First-principles data

Crystal & Space group & Functional & Result \\
\hline
NaPdF₃ (sodium palladium fluoride) & P2₁/m & DFT (r2SCAN) & calculated band gap 1.1 eV \\
K₂Na₃AuO₄ (potassium sodium gold oxide) & C2/m & r2SCAN shifted to the HSE06 gap & photon energy at which the direct absorption coefficient reaches 1 μm⁻¹ 3.79 eV; calculated E_onset − Eg 0.51 eV; photon energy at which the direct absorption coefficient reaches 10 μm⁻¹ 4.56 eV; optical absorption coefficient for vertical transitions at a wavelength of 589 nm 0.00 per μm; ideal solar conversion efficiency of a 0.5 micron thick PV cell without phonon-assisted absorption 0.4 % \\
Th₄Sb₃N₄ & Amm2 & DFT (r2SCAN) & orbital-resolved DOS at EF for Th 6d (eV⁻¹ per Th atom) 0.042; orbital-resolved DOS at EF for Th 5f (eV⁻¹ per Th atom) 0.033; orbital-resolved DOS at EF for Sb 5s (eV⁻¹ per Sb atom) 0.012; orbital-resolved DOS at EF for Sb 5p (eV⁻¹ per Sb atom) 0.34; orbital-resolved DOS at EF for N 2p (eV⁻¹ per N atom) 0.017 \\
intermetallic MgCo₆Ga₆ & Immm & DFT (r2SCAN) & magnetization 0.61 T; P(EF) -41 % \\
K₂ZrS₃ (potassium zirconium sulfide) & Cmcm & r2SCAN+rVV10 & absolute value of the nuclear quadrupole coupling constant of zirconium 14.9 MHz; highest ν_NQR(Zr) 4.21 MHz \\
Pd₆B (palladium boride) & Fddd & DFT (r2SCAN) & cell volume per atom 14 A^3/atom \\
intermetallic V₂WAl & P4/mmm & DFT (r2SCAN) & electric field gradient (EFG) Vzz at vanadium nuclei -3.00 ×10²¹ V/m²; η of the EFG at V 0.00; absolute value of the nuclear quadrupole coupling constant of vanadium 3.77 MHz; highest ν_NQR(V) 0.808 MHz; electric field gradient (EFG) Vzz at tungsten nuclei 15.0 ×10²¹ V/m²; η of the EFG at W 0.00 \\
Zr₅TaSb₂ (zirconium tantalum antimonide) & I4/mcm & DFT (r2SCAN) & ħω_p (intraband, unscreened) 2.94 eV; minimum principal-axis bare plasma energy ħω_p,min 1.92 eV; lowest plasmon energy ħω_pl 17.54 eV; solar absorptance αs (opaque) 43 %; luminous transmittance of a 10 nm thick film 23 %; hyperbolic spectral bandwidth Δ(ħω) 0.00 eV \\
Pt₅PbSi (platinum lead silicide) & P4/mmm & hybrid DFT (HSE06) & calculated band gap 0.0 eV \\
CaMg5Pt2 & Immm & DFT (r2SCAN) & L* (CIELAB colour) 86; a* value 2; CIE b* 3; chroma (C*ab) 4 \\
YPd₂Ge₂ (yttrium palladium germanide) & I4/mmm & DFT (r2SCAN) & density of states at the Fermi level 0.47 per eV per atom \\
intermetallic Ti₂PdCu₃Al₂ & P-4m2 & DFT (r2SCAN) & elastic stiffness C11 266 GPa; elastic stiffness C12 57.3 GPa; elastic stiffness C13 141 GPa; elastic stiffness C33 187 GPa; elastic stiffness C44 106 GPa; elastic stiffness C66 24.5 GPa \\
CsNiCuH₆ (cesium nickel copper hydride) & P312 & DFT (r2SCAN) & energy separation ΔE to the next valence band 0.00 eV \\
Sc₂Si (scandium silicide) & Pnma & DFT (r2SCAN) & elastic stiffness C44 52.5 GPa; elastic stiffness C55 48.0 GPa; elastic stiffness C66 62.6 GPa \\
Mo₃RuB₃ (molybdenum ruthenium boride) & Cmcm & DFT (r2SCAN) & net magnetization 0.0 Bohr magnetons per atom \\
Ta₃Cu₃N (tantalum copper nitride) & Fd-3m & DFT (r2SCAN) & N(EF) including spin-orbit coupling 0.53 per eV per atom; cohesive energy Ec including the spin-orbit interaction 5.99 eV/atom \\
intermetallic CoNi₃Pd₄ & C2/m & DFT (r2SCAN) & Ni–Pd nearest-neighbor distance 2.59 angstrom; Co–Pd nearest-neighbor distance 2.60 angstrom \\
NiGe2 & Pnnm & DFT (r2SCAN) & bulk elastic modulus 119 GPa \\
C₁₀H₁₆MgO₁₄ & P2/m & hybrid DFT (HSE06) & calculated Eg^dir 4.11 eV; calculated band-gap energy (incl. SOC) 4.04 eV \\
Sr₃V(BO₃)₃ & R-3 & r2SCAN+U & net magnetization 0.1 Bohr magnetons per atom \\
TlCr₂HfO₈ (thallium chromium hafnium oxide) & P2/c & r2SCAN+U & ΔHf -2.1 eV/atom \\
intermetallic Zr₃Ir₂Cu & Cmmm & DFT (r2SCAN) & volume-normalised absorption cross-section of a small spherical particle in water over 400–700 nm 19 μm²/μm³; volume-normalised absorption cross-section of a small spherical particle in water over 700–1350 nm 4.8 μm²/μm³ \\
K₂SnI₄ (potassium tin iodide) & Cmmm & r2SCAN+rVV10 & electron effective mass mn* (density of states) 1.9 mₑ; CB effective density of states at 300 K 6.5e+19 cm^-3; energy separation to the next conduction band 0.68 eV; hole effective mass 2.3 mₑ; mh* (DOS) 9.5 mₑ; NV (300 K) 7.3e+20 cm^-3 \\
La₂IrPdSi₄ (lanthanum iridium palladium silicide) & Amm2 & DFT (r2SCAN) & imaginary part of the dielectric constant due to interband transitions at 3 eV 11; imaginary part of the dielectric constant due to interband transitions at 5 eV 8.8 \\